First-principles data

r2SCAN meta-GGA run on CdHgS2 in C2, under biaxial strain of +2.4% in the (010) plane finished: atomic volume = 23.5 Å3/atom